When a freestanding sheet of MnS₂ in P1̄, triclinic (1 layer) is calculated with PBE+D3(BJ), the formation energy from the elements is -0.62 eV per atom.
When SnTiZn₂O₆ in R3, rhombohedral is calculated with PBEsol, the formation energy from the elements is -2.01 eV per atom.
We ran MACE-MPA-0 (machine-learned potential) on Al₂GaNP₂ in I4̄m2, tetragonal and found that its formation energy from the elements is -0.65 eV per atom.
We ran PET-OMat-S (machine-learned potential) on Ga3Al2As5 in R3m and found that its formation energy from the elements is -0.39 eV per atom.